Computed values

CH3C(C)CH* + O* -> CH3C(C)C* + OH* on Ru (0001) / r2SCAN+rVV10//rev-vdW-DF2 (remark: the same calculation in rev-vdW-DF2 missed its lab check) / activation barrier from reactants adsorbed at infinite separation: 1.86 eV
Langmuir–Hinshelwood step Al(CH3)3F* + MoF5* → Al(CH3)2F* + Mo(CH3)F5* on Mo(110) / rev-vdW-DF2 (remark: this method missed its lab check; the barrier may be far too high, as the path may not begin at the reactant's lowest pose; only an estimate, as no saddle converged; a reactant or product has no intact minimum) / activation barrier from reactants adsorbed at infinite separation: 1.65 eV